First-principles data

| crystal | symmetry | theory | computed minimum vertical gap between the valence and conduction bands [eV] | computed band-gap energy (incl. SOC) [eV] |
|---|---|---|---|---|
| tetragonal FeCoBi2O6 | P4mm | HSE06 hybrid DFT | 3.12 | 2.39 |